PBEsol predicts that a CoLaSb2(100) slab (space group P4/nmm) (t_film = 4.3 Å) has a surface energy per unit area of 0.84 J/m². PBEsol gives an Ag2Pd5(001) slab (space group C2/c) (t_film = 10.7 Å) a surface energy per unit area of 1.81 J/m². PBEsol predicts that a BaCaSn(001) slab (space group Pnma) (t_film = 19.1 Å) has a surface energy per unit area of 0.60 J/m². r2SCAN+rVV10 predicts that an AgIn5(110) slab (space group P4/mmm) (t_film = 6.9 Å) has a surface energy per unit area of 0.58 J/m². r2SCAN gives an AsNb3P2(100) slab (space group Fdd2) (t_film = 3.6 Å) (remark: doubtful: it includes the strain energy of another functional's geometry) a surface energy per unit area of 2.01 J/m². HSEsol predicts that an Al2Fe3Ge(10-10) slab (space group P6_3/mmc) (t_film = 12.6 Å) (remark: doubtful: it includes the strain energy of another functional's geometry) has a surface energy per unit area of 1.72 J/m². SevenNet-l3i5 (machine-learned potential) predicts that an Al2NiTa(110) slab (space group P4/mmm) (t_film = 4.0 Å) has a surface energy per unit area of 1.70 J/m². BEEF-vdW gives the (110) surface of HgF2 (space group Fm-3m) (15.7 Å film) (remark: doubtful: it includes the strain energy of another functional's geometry) a surface energy per unit area of 0.40 J/m². r2SCAN gives an Al2Pd8Sb(110) slab (space group C2/m) (t_film = 11.6 Å) a surface energy per unit area of 1.53 J/m². PBEsol gives an As2Cu2Y(11-20) slab (space group P-3m1) (t_film = 6.0 Å) a surface energy per unit area of 1.10 J/m². r2SCAN gives a PRuS(001) slab (space group P2_1/c) (t_film = 8.1 Å) (remark: doubtful: it includes the strain energy of another functional's geometry) a surface energy per unit area of 1.00 J/m². PBEsol predicts that the (311) surface of Cu2O (space group Pn-3m) (3.8 Å film) has a surface energy per unit area of 0.87 J/m². r2SCAN gives a Ga2Zr(010) slab (space group Cmmm) (t_film = 19.2 Å) a surface energy per unit area of 1.26 J/m². SevenNet-l3i5 (machine-learned potential) predicts that the (11-20) surface of BaCaAg2Zn2 (space group P-3m1) (4.7 Å film) has a surface energy per unit area of 0.51 J/m². r2SCAN+D3(BJ)+SOC predicts that the (110) surface of Ir2PdGa3 (space group P4/mmm) (10.3 Å film) has a surface energy per unit area of 1.85 J/m². r2SCAN gives the (11-20) surface of MgAlB4 (space group P6/mmm) (6.1 Å film) a surface energy per unit area of 2.60 J/m². HISS+SOC gives a N2OTaY(010) slab (space group Pmc2_1) (t_film = 12.2 Å) (remark: doubtful: it includes the strain energy of another functional's geometry) a surface energy per unit area of 0.98 J/m². SevenNet-0+D3(BJ) (machine-learned potential) predicts that the (11-20) surface of InAlAsSb (space group R3m) (6.5 Å film) has a surface energy per unit area of 0.58 J/m². r2SCAN predicts that the (110) surface of Mg2AuSn (space group P4/mmm) (6.9 Å film) has a surface energy per unit area of 0.73 J/m². SevenNet-l3i5+D3(BJ) (machine-learned potential) predicts that an AuI4K5(100) slab (space group I4/mmm) (t_film = 9.8 Å) has a surface energy per unit area of 0.25 J/m². LDA gives a CHfTi2(100) slab (space group Cmmm) (t_film = 11.4 Å) (remark: doubtful: it includes the strain energy of another functional's geometry) a surface energy per unit area of 2.14 J/m². PBEsol predicts that a CN4Ti5(110) slab (space group I4/mmm) (t_film = 6.3 Å) has a surface energy per unit area of 1.56 J/m². MACE-MPA-0 (machine-learned potential) gives the (11-20) surface of BaPdNiGa (space group R3m) (4.3 Å film) a surface energy per unit area of 0.81 J/m². r2SCAN+SOC predicts that a Ga4HgP4Se(11-20) slab (space group R3m) (t_film = 7.8 Å) (remark: doubtful: it includes the strain energy of another functional's geometry) has a surface energy per unit area of 0.67 J/m².